DFT results

At the r2SCAN level, an O atom (neighbours Ga at 1.83 Å (which has 4 O), Zn at 1.94 Å (4 O), In at 2.14 Å (5 O); H at 2.25 Å; 2.25 Å from the defect) at interstitial H (charge 0; as H on metal; nearest metals Zn at 1.7 Å, Ga at 2.1 Å, Zn at 2.8 Å, Ga at 3.2 Å and In at 3.4 Å) in amorphous phase of InGaZnO4 (3 K/ps quench) (remark: a learned potential made the glass; this form is never the stable one in HSE06) shows an isotropic ¹⁷O hyperfine coupling of -77.0 MHz, a principal ¹⁷O hyperfine value (smallest in size) of -54.0 MHz, a principal ¹⁷O hyperfine value (middle in size) of -54.0 MHz and a principal ¹⁷O hyperfine value (largest in size) of -123 MHz.